DFT results

Sr<sub>5</sub>Ge<sub>2</sub>Sb (Fmmm), neutral Sr vacancy (9-fold site), 32 atoms per supercell / SCAN+rVV10 / DOS near E<sub>F</sub> (about ±0.4 eV): 0.316 states/eV per atom
RhPt<sub>2</sub>Zn (Cmmm) / HSE06 / DOS near E<sub>F</sub> (about ±0.4 eV): 0.564 states/eV per atom
Ti<sub>3</sub>Bi (Pm-3n), neutral Bi vacancy, 32 atoms per supercell / LDA / DOS near E<sub>F</sub> (about ±0.4 eV): 1.653 states/eV per atom
WSi<sub>2</sub>C<sub>3</sub> (P3m1), neutral H at an interstitial site, 24 atoms per supercell / r2SCAN / DOS near E<sub>F</sub> (about ±0.4 eV): 0.259 states/eV per atom
ZrTi<sub>2</sub>VN<sub>4</sub> (F222), neutral vanadium-on-Ti antisite defect (site 2 of 2), 32 atoms per supercell / r2SCAN / DOS near E<sub>F</sub> (about ±0.4 eV): 0.418 states/eV per atom / electron spin polarization in an energy window around E<sub>F</sub>: 6.59 % / total spin moment m<sub>s</sub> of the cell: 1.892 Bohr magnetons / largest on-site spin moment: 1.905 Bohr magnetons
NbW<sub>3</sub>Mo<sub>8</sub> (Cmmm), vanadium substitutional on Mo (next to 6 Mo and 2 Nb), 12.5% V doping / optB88-vdW / DOS near E<sub>F</sub> (about ±0.4 eV): 0.567 states/eV per atom
NbW<sub>3</sub>S<sub>3</sub>Se<sub>5</sub> (P3m1) / r2SCAN / DOS near E<sub>F</sub> (about ±0.4 eV): 0.246 states/eV per atom
RuRh<sub>2</sub>Al<sub>3</sub> (P4/mmm), neutral B at an interstitial site, 24 atoms per supercell / PBEsol / DOS near E<sub>F</sub> (about ±0.4 eV): 0.253 states/eV per atom
Zr<sub>2</sub>CrIr<sub>2</sub>CuAl<sub>2</sub> (P-4m2), In substitutional on Ir (site 2 of 2), substituted fraction x = 1/8 / PBEsol / DOS near E<sub>F</sub> (about ±0.4 eV): 0.526 states/eV per atom / electron spin polarization in an energy window around E<sub>F</sub>: -29.74 % / total spin moment m<sub>s</sub> of the cell: 6.038 Bohr magnetons / largest on-site spin moment: 2.109 Bohr magnetons
ZrTi<sub>3</sub>NbN<sub>5</sub> (R3m), neutral Nb vacancy, 40 atoms per supercell / r²SCAN+D3(BJ)-ATM / DOS near E<sub>F</sub> (about ±0.4 eV): 0.377 states/eV per atom
Pd2Ag5 (C2/c) / r²SCAN+SOC / DOS near E<sub>F</sub> (about ±0.4 eV): 0.272 states/eV per atom
Ba<sub>2</sub>Zn<sub>7</sub>Al (P-4m2), Au substitutional on Zn (site 4 of 5), 7.14% Au doping / PBEsol / DOS near E<sub>F</sub> (about ±0.4 eV): 0.613 states/eV per atom
Zr<sub>3</sub>TaC<sub>2</sub>N<sub>2</sub> (R-3m), neutral N vacancy, 32 atoms per supercell / LDA / DOS near E<sub>F</sub> (about ±0.4 eV): 0.298 states/eV per atom
Ti6VMoC4 (R3m) / LDA / DOS near E<sub>F</sub> (about ±0.4 eV): 0.777 states/eV per atom
Ca<sub>2</sub>Ag<sub>5</sub>Zn<sub>2</sub> (P4/mmm) / HSE06 / DOS near E<sub>F</sub> (about ±0.4 eV): 0.327 states/eV per atom
PdNi2Sn (P4/mmm) / r2SCAN / DOS near E<sub>F</sub> (about ±0.4 eV): 0.720 states/eV per atom
LaAlGe (lanthanum aluminum germanide) (P6<sub>3</sub>/mmc), Zr substitutional on La (site 1 of 2), substituted fraction x = 1/12 / vdW-DF3-opt2 / DOS near E<sub>F</sub> (about ±0.4 eV): 0.422 states/eV per atom
Mg<sub>2</sub>La<sub>3</sub>Al<sub>7</sub> (R-3m), In substitutional on Al (7-fold site), substituted fraction x = 1/28 / r2SCAN / DOS near E<sub>F</sub> (about ±0.4 eV): 0.410 states/eV per atom
Ba<sub>2</sub>Zn<sub>3</sub>In<sub>2</sub> (C2/m), Al substitutional on Zn (4-fold site), substituted fraction x = 1/12 / HSE06 / DOS near E<sub>F</sub> (about ±0.4 eV): 0.572 states/eV per atom
TiTaCo<sub>2</sub>Al<sub>4</sub> (P4mm), Hf substitutional on Ta, substituted fraction x = 1/4 / PBEsol / DOS near E<sub>F</sub> (about ±0.4 eV): 0.715 states/eV per atom
Sc<sub>2</sub>Pt<sub>4</sub>AlSi<sub>3</sub> (P-4m2), neutral native Sc interstitial, 40 atoms per supercell / HSE06 / DOS near E<sub>F</sub> (about ±0.4 eV): 0.388 states/eV per atom
hexagonal ditantalum nitride (P-31m), vanadium substitutional on Ta, substituted fraction x = 1/18 / HSE06 / DOS near E<sub>F</sub> (about ±0.4 eV): 0.287 states/eV per atom
Nb4AlC3 (P63/mmc), P substituting for C (site 1 of 2), 16.7% P / PBEsol / DOS near E<sub>F</sub> (about ±0.4 eV): 0.415 states/eV per atom
MgYSc4Se8 (R3m), neutral Sc vacancy (4-fold site), 28-atom cell / r2SCAN / DOS near E<sub>F</sub> (about ±0.4 eV): 0.313 states/eV per atom
L12 PdCu<sub>3</sub>, Nb substitutional on Pd, substituted fraction x = 1/8 / HISS / DOS near E<sub>F</sub> (about ±0.4 eV): 0.251 states/eV per atom
Ba<sub>2</sub>AlTe<sub>4</sub> (P2<sub>1</sub>/m) / LDA (remark: doubtful: the k-points may have missed a band edge, or a crossing of bands) / DOS near E<sub>F</sub> (about ±0.4 eV): 0.057 states/eV per atom
Sc<sub>3</sub>MnS<sub>6</sub> (R3) / r2SCAN / DOS near E<sub>F</sub> (about ±0.4 eV): 0.255 states/eV per atom / electron spin polarization in an energy window around E<sub>F</sub>: 98.35 % / largest on-site spin moment: 3.920 Bohr magnetons
ZrTa<sub>2</sub>NbN<sub>4</sub> (P-6m2), neutral N vacancy (next to 3 Nb and 3 Ta), 32 atoms per supercell / r2SCAN / DOS near E<sub>F</sub> (about ±0.4 eV): 0.336 states/eV per atom
Mo<sub>2</sub>Ni<sub>11</sub>PdZn<sub>2</sub> (I4/mmm) / PBEsol / DOS near E<sub>F</sub> (about ±0.4 eV): 0.750 states/eV per atom / mixing energy relative to MoPd<sub>6</sub>Zn and MoNi<sub>6</sub>Zn in the P4/mmm structure: 41.55 meV/atom
Mo<sub>5</sub>Sn (Cmmm) / r2SCAN / DOS near E<sub>F</sub> (about ±0.4 eV): 0.810 states/eV per atom
spinel Lu<sub>2</sub>FeS<sub>4</sub>, Se substitutional on S, substituted fraction x = 1/16 / vdW-DF-C09 / DOS near E<sub>F</sub> (about ±0.4 eV): 0.489 states/eV per atom / electron spin polarization in an energy window around E<sub>F</sub>: -97.54 % / total spin moment m<sub>s</sub> of the cell: 16 Bohr magnetons / largest on-site spin moment: 3.368 Bohr magnetons
K3ZnF6 (I4/m), Sr substituting for K (8-fold site), 1 in 9 / HSE06 / DOS near E<sub>F</sub> (about ±0.4 eV): 0.388 states/eV per atom